Simulation summary

r2SCAN+U gives yavapaiite-type BaMo(PO4)2 a mass per unit volume of 4.13 g/cc and an energy relative to competing phases of -19 meV atom⁻¹.